Calculated properties

Compound, Symmetry, Functional, Field gradient Vzz (Cs) [×10²¹ V/m²], Field gradient's asymmetry (Cs), Quadrupole coupling size (Cs) [MHz], Highest NQR line (Cs) [MHz], Field gradient Vzz (Tl) [×10²¹ V/m²], Field gradient's asymmetry (Tl)
monoclinic Cs2TlCu2Cl6, #12, r2SCAN+U+rVV10, 0.74, 0.87, 0.062, 0.012, 9.80, 0.11